At the PBEsol+DMFT level, A15 V₃Sn shows a largest lasting moment of a d shell in the paramagnet of 0.393 μB and a largest instantaneous moment of a d shell of 1.961 μB. At the PBEsol+DMFT level, a Zr substitutional on Ta in Ta₂NbB₆ in P3̄1m, trigonal (1/6 substitution) shows a largest lasting moment of a d shell in the paramagnet of 0.056 μB and a largest instantaneous moment of a d shell of 1.677 μB. At the PBEsol+DMFT level, TaMoCo₄Pt₂ in Amm2, orthorhombic shows a largest lasting moment of a d shell in the paramagnet of 0.347 μB and a largest instantaneous moment of a d shell of 1.790 μB. According to PBEsol+DMFT, Y₂MnS₄ in I4₁/amd, tetragonal has a largest lasting moment of a d shell in the paramagnet of 4.788 μB and a largest instantaneous moment of a d shell of 4.810 μB. At the PBEsol+DMFT level, BaTiN₂ in P4/nmm, tetragonal shows a largest lasting moment of a d shell in the paramagnet of 0.062 μB and a largest instantaneous moment of a d shell of 1.382 μB. At the PBEsol+DMFT level, CoPd12In3 in P4/mmm shows a largest lasting moment of a d shell in the paramagnet of 1.807 μB and a largest instantaneous moment of a d shell of 1.940 μB. At the PBEsol+DMFT level, Fe₅Co₂Ni in I4/mmm, tetragonal shows a largest lasting moment of a d shell in the paramagnet of 2.223 μB and a largest instantaneous moment of a d shell of 2.567 μB. At the PBEsol+DMFT level, Pt₄NiCu₅(100) in C2/m, monoclinic (t_film = 13.0 Å) shows a largest lasting moment of a d shell in the paramagnet of 0.463 μB, a largest instantaneous moment of a d shell of 1.051 μB and a mass enhancement of the quasiparticles of 1.382. According to PBEsol+DMFT, Mn₃FeP₂ in Pm, monoclinic has a largest lasting moment of a d shell in the paramagnet of 2.951 μB and a largest instantaneous moment of a d shell of 3.249 μB. At the PBEsol+DMFT level, Ni substituting for Co in InCoSb in F-43m (1 in 8) shows a largest lasting moment of a d shell in the paramagnet of 0.151 μB and a largest instantaneous moment of a d shell of 1.351 μB. According to PBEsol+DMFT, MnPt₂Sn₄ in R3̄m, rhombohedral has a largest lasting moment of a d shell in the paramagnet of 3.616 μB and a largest instantaneous moment of a d shell of 3.742 μB. According to PBEsol+DMFT, La₃CuO₆ in Cmc2₁, orthorhombic has a largest lasting moment of a d shell in the paramagnet of 1.138 μB and a largest instantaneous moment of a d shell of 1.268 μB. At the PBEsol+DMFT level, a Mo substitutional on Si in ε-FeSi in P2₁3, cubic (1/16 substitution) shows a largest lasting moment of a d shell in the paramagnet of 0.904 μB and a largest instantaneous moment of a d shell of 1.910 μB. At the PBEsol+DMFT level, Heusler MnCo₂Si in Fm3̄m, cubic shows a largest lasting moment of a d shell in the paramagnet of 3.306 μB and a largest instantaneous moment of a d shell of 3.503 μB. At the PBEsol+DMFT level, B2 VRu shows a largest lasting moment of a d shell in the paramagnet of 0.427 μB, a largest instantaneous moment of a d shell of 1.878 μB and a mass enhancement of the quasiparticles of 1.364. According to PBEsol+DMFT, In₂MnZr₂Se₆ in C2/m, monoclinic has a largest lasting moment of a d shell in the paramagnet of 4.757 μB and a largest instantaneous moment of a d shell of 4.783 μB.